DFT results

MgTiO3 (0001)/MgBr2 (0001) heterojunction | r2SCAN+rVV10 with HSE06 band edges | band offset VBM(film) − VBM(substrate) 0.397 eV | band offset CBM(film) − CBM(substrate) 0.204 eV